Computed values

| Compound | Symmetry | System | Method | κ_L along a in a single 100 nm grain [W/m-K] | κ_L along b in a single 100 nm grain [W/m-K] | Lattice contribution to the thermal conductivity along c within one grain of size 100 nm [W/m-K] |
|---|---|---|---|---|---|---|
| Y2ScInS6 | R3, no. 146 | T/K = 600 | r2SCAN | 1.1 | 1.1 | 1.1 |
| BaCa4Se5 | C2/m, no. 12 | T/K = 300 | r2SCAN+rVV10 | 2.7 | 3.6 | 2.5 |
| La3MnGaS7 | P63 | at 600 K | r2SCAN | 0.76 | 0.76 | 1.1 |
| Mg2CdO3 | Cc | at 300 K | r2SCAN | 8.2 | 6.2 | 9.3 |
| tetragonal PdO | P4_2/mmc, no. 131 | T/K = 300 | r2SCAN | 39 | 39 | 34 |
| Nd3AgSiS7 | P6_3, no. 173 | T/K = 600 | r2SCAN | 0.77 | 0.77 | 1.6 |
| Mg6Sn2Ge | Immm, no. 71 | T/K = 600 | r2SCAN | 2.2 | 2.0 | 1.9 |
| Ba3ZnTiWO9 | P6_3mc, no. 186 | T/K = 300 | r2SCAN | 1.9 | 1.9 | 2.1 |